- AlN(0001) with a 3:4 ratio of adsorbed F to top-layer Al, surface F atom (bonded to Al; level with the adsorbate-free surface's top heavy atom; one of 3 alike) beside intact adsorbed ZrCl4, surface coverage 1.00 nm⁻²: PBEsol ΔSCF on r²SCAN+rVV10 geometries (remark: its lab check passed, but had no case like this; the slab has an unscreened polarization field; the slab's own field lowers the top's lines by roughly 0.55 eV against the substrate's; a bond of the surface opens) core-level F 1s binding energy (from the vacuum level of the adsorbate-free surface, calibrated to one measured line) 690.15 eV
- monoclinic HfO₂ (1̄11) surface after fluorination (18.3 × 10¹⁴ F atoms/cm²), F atom (bonded to C; F-C 1.31 Å; one of 4 alike) of intact adsorbed hexafluorobutadiene, surface coverage 0.76 nm⁻²: PBEsol ΔSCF on r²SCAN+rVV10 geometries (remark: its lab check passed, but had no case like this; the surface is metastable, as it has a lower form) core-level F 1s binding energy (from the vacuum level of the adsorbate-free surface, calibrated to one measured line) 694.14 eV
- bare anatase TiO2(101), F atom (in C4F6; bonded to C, and to Ti of the surface; F-C 1.32 Å, F-surface Ti 2.55 Å) of reacted hexafluorobutadiene (rearranged), coverage 0.86 per nm²: HSE06 ΔSCF on r²SCAN+rVV10 geometries (remark: its lab check passed, but had no case like this; other products may be lower) core-level F 1s binding energy (from the vacuum level of the adsorbate-free surface, calibrated to one measured line) 694.43 eV
- Si(111), with one Cl on each top Si atom, F atom (bonded to Si of the surface; F-surface Si 1.57 Å; one of 2 alike) of reacted ClF3 (split into Cl (on Si), 2 × F (on Si) and Cl2FSi (with Cl2Si from the slab, with no bond to the surface)), coverage 0.87 per nm²: HSE06 ΔSCF on r²SCAN+rVV10 geometries (remark: other products may be lower) core-level F 1s binding energy (from the vacuum level of the adsorbate-free surface, calibrated to one measured line) 692.60 eV
- unfunctionalized (101̄0) face of ZnO in the wurtzite structure, F atom (in F5Mo; bonded to Mo; F-Mo 1.85 Å; one of 2 alike) of reacted MoF6 (split into F5MoO (with O from the slab, on Zn) and F (on Zn)), surface coverage 0.75 nm⁻²: HSE06 ΔSCF on r²SCAN+rVV10 geometries (remark: its lab check passed, but had no case like this; other products may be lower; less sure, as electrons probably drifted into a level that the hole pulls down) core-level F 1s binding energy (from the vacuum level of the adsorbate-free surface, calibrated to one measured line) 690.59 eV
- bare hexagonal La₂O₃(0001) surface, F atom (bonded to Mo, and to 2 La of the surface; one of 2 alike) of intact adsorbed MoF6, surface coverage 0.83 nm⁻²: HSE06 ΔSCF on r²SCAN+rVV10 geometries (remark: its lab check passed, but had no case like this; partly dissociated, with a bond stretched by over 18%; at best metastable, as a reacted form is lower; a bond of the surface opens; a little less sure, as it converged slowly) core-level F 1s binding energy (from the vacuum level of the adsorbate-free surface, calibrated to one measured line) 689.11 eV
- bare α-Al2O3(0001), F atom (bonded to C) of intact adsorbed CH2F2, coverage 0.73 per nm²: r²SCAN ΔSCF on r²SCAN+rVV10 geometries (remark: its lab check passed, but had no case like this) core-level F 1s binding energy (from the vacuum level of the adsorbate-free surface, calibrated to one measured line) 693.93 eV